First-principles data

[DFT (LDA)] TaWSi2 in P-6m2, #187: mean density of states in a window of roughly ±0.2 eV centred on E_F = 0.462 states/eV per atom, average Fermi velocity = 4.810 10⁵ m/s
[revPBE+D3(BJ)] GeSi3C3Sn in P3m1, #156: mean density of states in a window of roughly ±0.2 eV centred on E_F = 0.170 states/eV per atom